compound, space group, theory, volume [Å³/atom]
Mo-Ru compound MoRu5, Cm, r2SCAN meta-GGA, 13.8
Sr-Ag-Zn compound Sr4Ag5Zn2, P2/m, r2SCAN meta-GGA, 26.9
Ge2O7ScTb, C2, r2SCAN meta-GGA, 13.1
lithium manganese fluoride (LiMn3F7), Cmcm, r2SCAN+U, 11.6
iridium iodide (IrI3), R-3, r2SCAN+rVV10, 32.8
HfTi3Zn4, P4/mmm, r2SCAN meta-GGA, 15.8
Br3F3Tc2, P2/c, r2SCAN+rVV10, 22.6
cesium potassium bismuth oxide (CsKBi2O4), C2, r2SCAN meta-GGA, 22.4
yttrium manganese nitride (Y2MnN3), Immm, r2SCAN meta-GGA, 12.9
lithium calcium chromium oxide (Li2CaCrO4), I-42m, r2SCAN+U, 10.8
barium platinum indium germanide (Ba2Pt4InGe3), P-4m2, r2SCAN meta-GGA, 21.6
Ag-Ga-Al compound Ag3Ga2Al, Pmmn, r2SCAN meta-GGA, 16.7